## As2 Cd1 Mg2 [P3m1, no. 156]
DFT-r2SCAN results
electronic contribution to the dielectric constant from r2SCAN: 11.34

## Cs2 Ge2 Hg3 S8 [P-1, no. 2]
r²SCAN+rVV10 results
hole effective mass in the heaviest direction: 5.16 m₀
vertical energy spacing from the valence band edge to the next band below: 0.26 eV
minimum interband spacing to the next-higher band over near-edge electron states: 0.41 eV
minimum energy spacing between the highest and second-highest valence bands near the band edge: 0.03 eV

## Ga2 Te3 Y4 [P-3m1, no. 164]
r²SCAN+rVV10 results
spectral width of the hyperbolic region: 0.00 eV
CIELAB chroma: 3
CIE L*: 67
a* (CIE 1976 L*a*b*): 2
CIE b*: 3
minimum plasma frequency over polarization directions: 2.63 eV

## La1 Na1 Se2 [R-3m, no. 166]
DFT-HSE06 results
calculated E_g: 2.89 eV

## Re1 Tc1 Zn1 [P-3m1, no. 164]
linear response in PBEsol results
λ: 0.53

## Mg2 Se4 Sn1 [Pnma, no. 62]
DFT-HSE06 results
volume per atom: 25.3 Å3/atom

## Ac1 Au1 [Cmcm, no. 63]
anisotropic Eliashberg theory in PBEsol results
T_c (aniso. Eliashberg): 0.0 K

## beta-GaS [P63/mmc]
r²SCAN+rVV10 results
calculated density: 3.91 g cm⁻³
energy relative to competing phases: -92 meV per atom
atomisation energy per atom: 3.83 eV/atom
experiment: density 3.86 g/cm³ (hexagonal (lamellar))

## PtTl4 [Im-3m]
DFT-PBEsol results
calculated density: 12.00 g cm⁻³
density of states at the Fermi energy: 0.52 per eV per atom

## Nd2Hf2O7 [Fd-3m]
DFT-r2SCAN results
remark: 4f moments left out
magnetic moment per atom: 0.00 μB/atom

## Ba1 Lu1 O6 Pb1 Ta1 [R3, no. 146]
HSE06 with spin-orbit coupling results
proportion of conduction band edge spin polarization along one axis, HSE06 hybrid functional: 56 %
CBM spin splitting (HSE06): 12 meV
E_g (HSE06+SOC): 4.59 eV
spin splitting at the top of the valence band with the HSE06 hybrid functional: 11 meV
CBM Rashba splitting coefficient calculated with HSE06: 0.23 eV Å
HSE06-calculated overall uniaxial share of spin polarisation at the conduction band edge: 43 %

## C3 In2 N6 [C2/m, no. 12]
DFT-r2SCAN results
electronic part of the relative permittivity (ε_el): 3.81
frequency of the lowest-lying optic mode at the zone centre: 115 cm^-1
highest zone-centre vibrational frequency including the LO shift: 2258 cm^-1

## CuPd3O3 [Pm-3m]
DFT-r2SCAN results
magnetic moment per atom: 0.15 μB/atom

## wolframite-type GaTaO₄
DFT-HSE06 results
calculated smallest direct gap: 5.38 eV

## Cs1 F1 O2 Te1 [Cm, no. 8]
DFT-r2SCAN results
volume per atom: 21.3 Å3/atom

## I1 O1 Ti1 [Pmmn, no. 59]
DFT-r2SCAN results
photon-energy span of the optically clear window above the lowest-lying plasmon mode: 0.00 eV
spectral width of the hyperbolic region: 1.11 eV
CIELAB chroma: 11
CIE L*: 56
a* (CIE 1976 L*a*b*): 10
CIE b*: 4

## B3 C1 V3 [Cmcm, no. 63]
DFT-r2SCAN results
formation enthalpy: -0.77 eV/atom

## Ga1 Nb1 O6 Sr2 [R-3m, no. 166]
r²SCAN+rVV10 results
average effective mass of the heavier carrier: 2.18 m₀
heavier-to-lighter carrier mean effective mass ratio: 2.38

## Cs1 F7 Ga1 Lu1 [P4mm, no. 99]
DFT-r2SCAN results
electronic part of the relative permittivity (ε_el): 2.12
frequency of the lowest-lying optic mode at the zone centre: -70 cm^-1
highest zone-centre vibrational frequency including the LO shift: 693 cm^-1

## Nb2 O6 Rb3 [I4/mmm, no. 139]
DFT-r2SCAN results
calculated density: 4.75 g cm⁻³
energy relative to competing phases: 87 meV per atom
atomisation energy per atom: 5.36 eV/atom
density of states at the Fermi energy: 0.20 per eV per atom

## Ag1 Al1 Li2 [F-43m, no. 216]
isotropic Eliashberg theory in PBEsol results
superconducting transition temperature from isotropic Eliashberg theory: 0.0 K

## F1 Tl1 [P4/nmm, no. 129]
the Bethe-Salpeter equation (on r²SCAN's bands) results
S_1 exciton binding energy (BSE): 0.273 eV
splitting between the lowest singlet and the lowest bright exciton: 0.000 meV
total oscillator strength of the lowest bright exciton: 6.07 per nm³

## Lu1 Re2 Si2 [I4/mmm, no. 139]
DFT-r2SCAN results
magnetic moment per atom: 0.00 μB/atom

## Hg3 Mo1 O6 [R3m, no. 160]
r²SCAN+D4 results
calculated density: 8.20 g cm⁻³